{"formula": "MgGeSi2P4", "sg": "I-4", "xc": "PBE", "volume [Å³/atom]": 21}
{"formula": "NbSi₄C₅", "sg": "Imm2", "xc": "MACE-MPA-0 (machine-learned potential)", "shear modulus (Hill average) [GPa]": 112.4, "Young's modulus (Hill average) [GPa]": 282.8}